Calculated properties

Ca4PS2Br in P2/m by r2SCAN shifted to the HSE06 gap => computed absorption onset energy minus bandgap 0.36 eV, direct absorption onset at α = 10 μm⁻¹ 3.08 eV, α_dir(589 nm) 1.6 per μm, photovoltaic efficiency limit of a 0.5 μm film from direct optical transitions 23.1 %
CrV2S6 in P2/c by r2SCAN+rVV10 => computed Eg (direct) 0.30 eV